Calculations on Co(CH2CHCH2)(CO)3* → Co(CH2CHCH2)(CO)2* + CO* over CoSi(100) terminated by Co and Si, H precoverage 15.4 nm⁻² (slab area 1.56 × 10⁻¹⁴ cm² per cell) with harmonic transition-state theory on rev-vdW-DF2 (remark: this method missed its lab check on clean surfaces' barriers; may be too fast, as any rise to the separated fragments isn't counted) yield a base-10 logarithm of the reaction probability per incident gas molecule at 300 °C, if not blocked by the layer of -2.9.

Calculations on a carbon-for-tellurium substitution in ZnTe (1×10²⁰ cm⁻³ of defects in the -2 charge state, neglecting phonon-carrier scattering) with r²SCAN + T-matrix and Boltzmann transport (remark: this method missed its lab check on dopants that give free carriers; the defect's scattering is probably a little low) yield a κ_lat at 300 K with boundary scattering (L = 20 nm) of 2.27 W/(m K), a κ_lat at 300 K with boundary scattering (L = 100 nm) of 4.44 W/(m K) and a κ_lat at 300 K with boundary scattering (L = 1000 nm) of 8.56 W/(m K).

With r²SCAN on r²SCAN+rVV10 geometries, we obtain for an O atom (bonded to C; one of 2 alike) of intact adsorbed CoCp(CO)2 on adsorbate-free Ge(100) with buckled Ge-Ge dimers in a p(2×2) arrangement (coverage 0.78 × 10¹⁴ cm⁻²) a ground-state q_Bader(O) of -1.14 e.

Calculations on a Si atom (in C3H9Si; bonded to 3 C, and to O of the surface) of reacted SiMe3Cl (split into C3H9Si (on Cu and O) and Cl (on Cu)) on pristine Cu2O(111) (coverage 0.81 × 10¹⁴ cm⁻²) with r²SCAN on r²SCAN+rVV10 geometries (remark: another termination may be more stable; the surface is metastable, as it has a lower form; includes a rearrangement of the slab; other products may be lower) yield a ground-state q_Bader(Si) of 2.88 e, an atoms-in-molecules (AIM) charge on Si with the core vacancy present and its charge counted of 2.18 e and a Bader electrons gained by the adsorbate upon core-hole creation (overestimates the charge transfer) of 0.32.

Calculations on a free-standing 1.3 nm thick (0001) film of TaN [P-6m2] (9 atomic layers, both faces Ta-terminated, with 6.7 O atoms/nm² adsorbed in an ordered layer on the top face, 300 K, current along [1-100]) with r2SCAN meta-GGA (remark: not checked against measurements; a slightly lower magnetic state may exist) yield a Sharvin conductance per unit width of 7.73 G₀/nm, a conductance per unit cross-section in the ballistic limit of 0.461 ×10¹⁵ S/m², a bulk-normalized ballistic conductance per area of 12.9 and an electrical conductivity normalized to the bulk value for the same constant relaxation time of 11.7.

With HSE06 on r²SCAN+rVV10 geometries, we obtain for Al-doped monoclinic ZrO2 (P21/c) with Al on 12.5% of cation sites and charge-compensating vacancies on 3.12% of O sites (epitaxial constraint: polar phase (111), biaxial strain +2%, orientation of lowest energy for this phase, 1 SQS, Zr28Al4O62) (remark: not checked against measurements; the polar phase is strongly distorted) an energy referenced to the polar Pca21 film of 19.9 meV per formula unit.

With HSE06 on r²SCAN geometries, we obtain for an In atom (bonded to 5 O; 2.60 Å from the defect) at an O vacancy holding one H (charge +1; as H on metal; the missing O was bonded to 3 In; nearest metals In at 1.9 Å, In at 2.3 Å, In at 2.6 Å, Zn at 3.3 Å and Zn at 3.3 Å) in amorphous In-Zn oxide (In:Zn = 1:1) (remark: such values missed their lab check, which had only other elements; a learned potential made the glass; includes a lasting rearrangement of the glass) a ¹¹⁵In NQCC (C_Q) of 370 MHz.

With PBEsol ΔSCF on HSE06 geometries, we obtain for a Si atom (bonded to 4 Si at 2.36 to 2.37 Å; 2.5 Å from the defect's centre; 0.7 Å into the Si from the interface) at interstitial H (charge -1; 1.9 Å into the Si from the interface) in a stack of pseudomorphic Si on Si0.75Ge0.25(001) (remark: atoms' shifts narrowly missed their lab check; one small model of the interface; the frozen core made Si's shifts 12% too large in test molecules; includes this model's interface dipole) an EB(Si 2p) − ⟨EB⟩(Si 2p inside defect-free Si0.75Ge0.25) of -0.30 eV, an initial-state part of ΔEB(Si 2p) w.r.t. the mean EB of interior sites in Si0.75Ge0.25 with the defect absent of -0.32 eV and a core-hole relaxation part of the Si 2p chemical shift with respect to the mean line inside the defect-free Si0.75Ge0.25 of 0.02 eV.